| Compound | Case | Method | Remark | l = 0 component of the spin population in the atom's PAW augmentation sphere [electrons] | on-site p spin magnetisation within the PAW radius [electrons] | l = 2 spin population in the atom's PAW augmentation sphere [electrons] |
|---|---|---|---|---|---|---|
| amorphous InGaZnO4 | Ga atom (neighbours O at 1.82, 1.83 and 1.83 Å; H at 1.66 Å; nearest metal Ga at 2.84 Å; 1.66 Å from the defect) at an O vacancy holding one H (charge 0; as H on metal; the missing O was bonded to 1 Ga and 2 Zn; nearest metals Zn at 1.9 Å, Ga at 1.9 Å, Zn at 2.2 Å, Ga at 2.8 Å and Zn at 2.9 Å) | LAK on r2SCAN geometries | a learned potential made the glass; the structure isn't a minimum in HSE06; this form is never the stable one in HSE06 | 0.011 | 0.019 | 0.002 |